Simulation summary

HSE predicts that a neutral O vacancy (site 2 of 5) in NaBaScSi2O7 [P21/m] (24-atom cell) has a computed largest gap near E_F of 3.950 eV and a computed gap between the highest occupied and lowest unoccupied levels of 3.950 eV. SevenNet-0 (machine-learned potential) gives CoNi2InSb [P-6m2] an enthalpy of formation of -0.12 eV atom⁻¹.